[r2SCAN+rVV10] HfCp(NMe2)3 adsorbed on Si(110), with one H on each top Si atom, coverage 0.80 per nm², intact (remark: not checked against measurements): adsorption energy (negative if bound) = -0.60 eV
[HSE06-D3//r2SCAN+rVV10] Nb(OEt)5 adsorbed on α-cristobalite SiO2(101) with 4.9 single silanols per nm², molecular adsorption, coverage 0.61 nm⁻² (remark: the same calculation in r2SCAN+rVV10 missed its lab check; counts from the monomer, though the vapour can be largely dimers): adsorption energy (negative if bound) = -1.50 eV
[ωB97M-V//r2SCAN+rVV10] Ta(NtBu)(NEt2)3 adsorbed on hydroxylated monoclinic HfO2(-111), with 2.3 terminal OH, 2.3 bridging OH and 2.3 H2O per nm², molecular adsorption, coverage 0.57 nm⁻² (remark: not checked against measurements): adsorption energy (negative if bound) = -1.38 eV
[rev-vdW-DF2//r2SCAN+rVV10] GaEt3 adsorbed on fluorinated α-Al2O3(0001), with 15.3 bridging F per nm², molecular adsorption, coverage 0.73 nm⁻² (remark: not checked against measurements): adsorption energy (negative if bound) = -0.49 eV